HSE06 run on strontium nitride fluoride (Fd-3m), (001) slab, slab thickness = 13.2 Å finished: mean nearest-neighbor separation = 2.558 Å, slab thickness between the outermost nuclei = 10.73 Å, minimum distance between any two atoms = 2.468 Å
SOGGA run on TiRuO3 (titanium ruthenium oxide) (P2_1/m), (001) slab, slab thickness = 13.4 Å finished: electron affinity (EA) = 4.7 eV
PBEsol+U run on potassium hexafluoronickelate(IV) (Fm-3m), (111) slab, slab thickness = 14.0 Å (remark: doubtful: it includes the strain energy of another functional's geometry) finished: surface energy γ = 0.1 J/m2
HSE06+D3(BJ) run on 1T-titanium diselenide (P-3m1), Hf substitutional on Ti (Hf_Ti), 25% Hf doping finished: electronic density of states near the Fermi level (within about 0.4 eV) = 0.128 states/eV per atom
mBEEF run on USeO5 (P21/m), N substituting for O (site 1 of 3), 1 in 20 (remark: doubtful: it includes the strain energy of another functional's geometry) finished: substitutional energy = 4.5 eV
r2SCAN+SOC run on Si4C (I41/amd), Ge substituting for Si (next to 2 C), 1 in 40 (remark: doubtful: it includes the strain energy of another functional's geometry) finished: substitutional energy = 0.4 eV
SevenNet-l3i5 (machine-learned potential) run on Ca2Au6Sb (P-3m1) finished: Voigt–Reuss–Hill shear modulus = 10.66 GPa, Hill Young's modulus E_H = 30.48 GPa, elastic modulus C11 = 82.45 GPa, elastic modulus C12 = 61.73 GPa, elastic modulus C13 = 67.77 GPa, elastic modulus C33 = 101.0 GPa
r2SCAN+D4 run on Al2Si2S3O3 (P1) (remark: doubtful) finished: conduction-band effective mass = 0.55 m₀
SevenNet-0 (machine-learned potential) run on Y2Cr2CSi2 (C2/m) finished: heat of formation = -0.6 eV atom⁻¹
rev-vdW-DF2 run on Mo3WS3Te5 (Pm) finished: calculated maximum gap around the Fermi energy = 0.677 eV, calculated occupied-unoccupied gap = 0.677 eV
r²SCAN run on Nb4Ru5Ir intermetallic (P-1), (001) slab, slab thickness = 12.2 Å finished: electronic density of states near the Fermi level (within about 0.2 eV) = 0.771 states/eV per atom
optB86b-vdW run on Nb2PtSi2 (P4/mbm), neutral Si-on-Pt antisite, 30-atom cell finished: electronic density of states near the Fermi level (within about 0.4 eV) = 0.559 states/eV per atom
PBEsol run on KNaMg2Bi2 (P4mm), Ge substituting for Bi (site 1 of 2), 1 in 8 (remark: doubtful) finished: net spin magnetization integrated over the cell = 0.309 Bohr magnetons, highest spin moment of any atom = 0.061 Bohr magnetons
r²SCAN run on Cu3As2O8 (P-1) (remark: not the ground state) finished: a = 5.042 Å, b lattice parameter = 5.482 Å, unit-cell edge length c = 6.348 Å
r2SCAN-L run on MoAl5 intermetallic (P6_322), Sb substitutional on Al (Sb_Al) (site 1 of 3), substituted fraction x = 1/30 finished: electronic density of states near the Fermi level (within about 0.4 eV) = 0.232 states/eV per atom
LDA run on MgSnGe2O6 (R3), Ga substituting for Ge (site 2 of 2), 1 in 8 (remark: doubtful: it includes the strain energy of another functional's geometry) finished: substitutional energy = -0.3 eV